Computed values

- aqueous [ReO3F(OH)]⁻, distorted trigonal bipyramidal, singlet: ωB97M-V/SMD//B3LYP-D4 with no outer waters intrinsic atomic orbital charge on Re 2.27 e, intrinsic atomic orbital charge on the F ligand -0.69 e, intrinsic atomic orbital charge on the hydroxide ligand -0.45 e, mean intrinsic atomic orbital charge per oxo ligand -0.71 e, intrinsic atomic orbital charge on the most positive H 0.405 e